Calculated properties

Formula; System; Theory; Remark; Formal charge state of the defect at the electrode's EF [e]; Defect-induced gain in Bader electrons of the electrode; Closest-neighbor bond length of the H atom, to Hf [Å]; qB(H), the net Bader charge [e]
H_O in the TiN(001)–m-HfO2(010)–TiN(001) capacitor stack with 3.7 surplus O per nm²; in m-HfO2, 10.0 Å from the outermost atomic plane of the electrode at interface 1, coordinated by 3 Hf, 9.4×10¹³ cm⁻²; HSE; one site in one model; 1; 0.58; 2.12; -0.64